* HfO2/SiO2 on strained Si0.75Ge0.25(001) with the in-plane lattice constant of Si, Si dangling bond (backed by one Ge, one O and one Si) with added O (charge +1; 0.2 Å into the Si0.75Ge0.25 from the Si0.75Ge0.25/SiO2 interface at the channel's upper face; nearest its centre are O at 0.8 Å, Si at 0.8 Å and O at 2.0 Å) in a stack: PBEsol on HSE06 geometries (remark: atoms' shifts narrowly missed their lab check; one small model of the interface; the alloy is an ordered stand-in; the defect has rebonded away from its first site) initial-state Si 2p BE with the defect minus that without it, for one atom 0.8 Å from the defect center 1.59 eV, initial-state O 1s BE with the defect minus that without it, for one atom 2.0 Å from the defect center 0.46 eV, initial-state O 1s BE with the defect minus that without it, for one atom 2.3 Å from the defect center 2.36 eV, initial-state Ge 2p BE with the defect minus that without it, for one atom 2.4 Å from the defect center 0.74 eV, initial-state Si 2p BE with the defect minus that without it, for one atom 2.7 Å from the defect center 0.44 eV, initial-state O 1s BE with the defect minus that without it, for one atom 3.0 Å from the defect center 0.51 eV
* substitutional Al on the Ga site near the interface of Al2O3 on GaN(0001), 6.1 Å inside GaN from its Ga-polar (0001) interface with Al2O3 (interface 1), bonded to 4 N: r2SCAN meta-GGA (remark: one site in one model; shallow levels aren't counted) charge state stable throughout the band gap of GaN 0.00 e
* initially bare amorphous InGaZnO4, after replacing 12.0 O per nm² by S, reaction O(surface) + H2S(g) → S(surface) + H2O(g), 1.16 nm² cell: rev-vdW-DF2//r2SCAN+rVV10 (remark: not checked against measurements; a rebuilt layer, which a real surface needn't reach; one patch of a glass that a learned potential made; the slab may be too thin) average reaction energy from 7.7 per nm² to this coverage -0.52 eV
* amorphous In-Zn oxide (In:Zn = 1:3), Zn atom (bonded to 5 O; 2.63 Å from the defect) at interstitial H (charge -1; as a hydroxyl; nearest metals Zn at 2.5 Å, In at 2.5 Å, Zn at 2.6 Å, In at 2.7 Å and Zn at 2.7 Å): LAK on r2SCAN geometries (remark: such values missed their lab check; a learned potential made the glass; it may ionize in a larger cell; metals trap two of the electrons, and in HSE06 such forms are almost never as stable as charge +1) zinc-67 quadrupolar coupling C_Q 25.1 MHz